Computed values

crystal & symmetry & system & method & remark & electron band mass [m₀] \\
\hline
spinel Sc2CdS4 & - & - & DFT-LDA & - & 0.23 \\
ordered Ge1.5Si1.5N4 & C2, #5 & +2% equibiaxial strain in (010), other strain components zero & DFT (PBE) & - & 0.30 \\
Rb4TiPtBr12 & P-3m1, #164 & +1.6% equibiaxial strain in (0001) & DFT (PBEsol) & - & 0.83 \\
Zn2GeHfO6 & R3, #146 & - & DFT (PBEsol) & - & 0.31 \\
Mg2CdGeO4 & P4mm, #99 & - & rev-vdW-DF2 & - & 0.52 \\
HfTiSn2O8 & I-42m & - & DFT (PBEsol) & - & 0.47 \\
Hg2Zn3S4Se & Imm2, #44 & - & DFT (PBE) & - & 0.06 \\
PbZnS2 & R-3m, #166 & - & DFT (PBE) & doubtful: the gap is so narrow that the bands may be inverted & 0.21 \\
ZrHfO4 & I-4m2 & - & DFT (PBEsol) & - & 0.63 \\
Li2TaNbO6 & R3, #146 & - & DFT (PBEsol) & doubtful & 1.22 \\
NaLiZrMoO6 & R3, #146 & - & DFT (PBEsol) & doubtful & 1.19 \\
2H-WSe2 & - & - & GFN1-xTB (tight binding) & - & 0.56 \\
ordered Al0.25In0.75P & P-43m, #215 & keeping the AlIn3As4 lattice & DFT (PBEsol) & - & 0.03 \\
ordered In0.75Ga0.25Se & Pm, #6 & - & PBE+D3(BJ) & doubtful: the gap is so narrow that the bands may be inverted & 0.07 \\
Al4P3As & Amm2 & +2% biaxial strain in the (001) plane & DFT (PBE) & - & 0.35 \\
Ga4HfGeSi2O14 & Cm, #8 & - & DFT (r2SCAN) & - & 0.38 \\